Computed values

According to r2SCAN, VCoSi (P21/m) has a number of electrons in occupied 3d states per V atom of 4.0, a number of electrons in occupied 3d states per Co atom of 8.0, an occupied Co 3d band center relative to the Fermi level of -2.14 eV, a number of electrons in occupied 3p states per Si atom of 3.1 and an occupied Si 3p band center relative to the Fermi level of -4.00 eV. According to r2SCAN, monoclinic hafnium nickel palladium arsenide Hf3NiPd3As4 (Pm) has a number of electrons in occupied 4s states per As atom of 1.5, an occupied As 4s band center relative to the Fermi level of -12.18 eV, a number of electrons in occupied 4p states per As atom of 3.7 and an occupied As 4p band center relative to the Fermi level of -4.34 eV. At the r2SCAN level, tetragonal Sr2PtGa4Sn2 intermetallic (I4/mmm) shows a number of electrons in occupied 5d states per Pt atom of 9.0, an occupied Pt 5d band center relative to the Fermi level of -3.86 eV, a number of electrons in occupied 4s states per Ga atom of 1.4, an occupied Ga 4s band center relative to the Fermi level of -6.04 eV, a number of electrons in occupied 4p states per Ga atom of 2.2 and an occupied Ga 4p band center relative to the Fermi level of -3.21 eV. At the r2SCAN level, AgMn3Cr8S16 (R3m) shows a number of electrons in occupied 3p states per S atom of 4.8 and an occupied S 3p band center relative to the Fermi level of -3.26 eV. At the r2SCAN level, orthorhombic CaYCu2Ga4 intermetallic (Amm2) shows a number of electrons in occupied 4p states per Ga atom of 2.5 and an occupied Ga 4p band center relative to the Fermi level of -2.98 eV. According to r²SCAN+U, trigonal barium yttrium iron oxide Ba3YFe2O9 (P3m1) has a number of electrons in occupied 2p states per O atom of 5.1 and a centroid of the occupied O 2p PDOS (E_VBM = 0) of -2.64 eV. At the r2SCAN level, tetragonal Co2Ni9Ga intermetallic (P4/mmm) shows a number of electrons in occupied 3d states per Co atom of 7.7, an occupied Co 3d band center relative to the Fermi level of -3.06 eV, a number of electrons in occupied 3d states per Ni atom of 8.8, an occupied Ni 3d band center relative to the Fermi level of -2.36 eV, a number of electrons in occupied 4s states per Ga atom of 1.3 and an occupied Ga 4s band center relative to the Fermi level of -7.71 eV. According to r²SCAN+rVV10, orthorhombic Sb2O2(SO4) (P21212) has a number of electrons in occupied 5s states per Sb atom of 1.6, a centroid of the occupied Sb 5s PDOS (E_VBM = 0) of -5.49 eV, a number of electrons in occupied 5p states per Sb atom of 1.5, a centroid of the occupied Sb 5p PDOS (E_VBM = 0) of -3.31 eV, a number of electrons in occupied 3p states per S atom of 1.2 and a centroid of the occupied S 3p PDOS (E_VBM = 0) of -6.88 eV. At the r2SCAN level, rhombohedral indium technetium oxide InTc3O12 (R3c) shows a number of electrons in occupied 2p states per O atom of 4.6 and a centroid of the occupied O 2p PDOS (E_VBM = 0) of -1.59 eV. At the r2SCAN level, tetragonal Hf2Ni2Pt intermetallic (P4/mbm) shows a number of electrons in occupied 5d states per Hf atom of 3.1, an occupied Hf 5d band center relative to the Fermi level of -2.79 eV, a number of electrons in occupied 3d states per Ni atom of 8.8, an occupied Ni 3d band center relative to the Fermi level of -2.32 eV, a number of electrons in occupied 5d states per Pt atom of 8.9 and an occupied Pt 5d band center relative to the Fermi level of -3.58 eV. According to r²SCAN+rVV10, BiSn4Te5 (I4/m) has a number of electrons in occupied 5p states per Sn atom of 2.0, a number of electrons in occupied 5s states per Te atom of 1.8, an occupied Te 5s band center relative to the Fermi level of -12.04 eV, a number of electrons in occupied 5p states per Te atom of 4.3 and an occupied Te 5p band center relative to the Fermi level of -3.61 eV. According to r2SCAN, hexagonal zirconium indium antimonide Zr10In3Sb3 (P-62m) has a number of electrons in occupied 4d states per Zr atom of 3.1, an occupied Zr 4d band center relative to the Fermi level of -1.70 eV, a number of electrons in occupied 5s states per In atom of 1.1, an occupied In 5s band center relative to the Fermi level of -6.06 eV, a number of electrons in occupied 5p states per In atom of 2.5 and an occupied In 5p band center relative to the Fermi level of -2.10 eV. At the r2SCAN level, orthorhombic barium rhodium gold oxide Ba5RhAu2O (Cmc21) shows a number of electrons in occupied 2p states per O atom of 5.2 and an occupied O 2p band center relative to the Fermi level of -3.54 eV. At the r2SCAN level, monoclinic sodium cobalt titanium selenide NaCoTiSe3 (P21/m) shows a number of electrons in occupied 3d states per Co atom of 7.7, a centroid of the occupied Co 3d PDOS (E_VBM = 0) of -2.42 eV, a number of electrons in occupied 3d states per Ti atom of 2.7, a centroid of the occupied Ti 3d PDOS (E_VBM = 0) of -2.68 eV, a number of electrons in occupied 4p states per Se atom of 4.7 and a centroid of the occupied Se 4p PDOS (E_VBM = 0) of -3.31 eV. At the r²SCAN+rVV10 level, orthorhombic potassium silver tantalum sulfide K2AgTaS4 (Fddd) shows a number of electrons in occupied 3p states per K atom of 6.0, a centroid of the occupied K 3p PDOS (E_VBM = 0) of -13.24 eV, a number of electrons in occupied 4d states per Ag atom of 9.8, a centroid of the occupied Ag 4d PDOS (E_VBM = 0) of -3.45 eV, a number of electrons in occupied 5d states per Ta atom of 3.8 and a number of electrons in occupied 3p states per S atom of 4.8. According to r²SCAN+rVV10, Cs2BaCdBr6 (P21/c) has a number of electrons in occupied 5p states per Cs atom of 6.0, a centroid of the occupied Cs 5p PDOS (E_VBM = 0) of -6.30 eV, a number of electrons in occupied 5p states per Ba atom of 6.0, a centroid of the occupied Ba 5p PDOS (E_VBM = 0) of -10.91 eV, a number of electrons in occupied 4d states per Cd atom of 10 and a centroid of the occupied Cd 4d PDOS (E_VBM = 0) of -6.70 eV.